Computed values

Task: estimate the GGA-PBEsol result for ordered NbMo0.5W1.5 in P3m1, No. 156 (remark: doubtful: it includes the strain energy of another functional's geometry).
Answer: E_mix (ref. NbMo2 and NbW2, both P-3m1) 0.072 meV atom⁻¹